* Rb3LaCl6 (R-3), Ba substituting for La, 1 in 4: DFT-r2SCAN unit-cell parameter a 8.263 angstrom, lattice constant c 19.90 angstrom, doped-site bond distance d_avg, averaged over the 6 nearest neighbours 3.022 angstrom, ΔV_atom/V_atom 2.593 %
* Ag2CdS4Si (Pmn2_1), Se substituting for Cd (Se_Cd), 1 in 4: DFT-r2SCAN unit-cell parameter a 7.832 angstrom, b lattice parameter 6.866 angstrom, lattice constant c 6.684 angstrom, doped-site bond distance d_avg, averaged over the 4 nearest neighbours 2.709 angstrom, ΔV_atom/V_atom 0.952 %